First-principles data

## initially bare Si0.5Ge0.5(100)-p(2×2) with buckled dimers after adsorption of 9.8 O per nm², surface area of 1.23 nm² per cell
r2SCAN+rVV10 results
remark: a rebuilt layer, which a real surface needn't reach; from a provisional projection; one random arrangement of the alloy
mean ICOHP before surface modification of the Si–Ge and Si–Si backbonds that stay unbroken (surface Si that binds 1 of the added O atoms): -5.25 eV
bond-averaged ICOHP after surface treatment for the surviving backbonds to Ge and Si of a surface Si atom with 1 newly attached O: -5.24 eV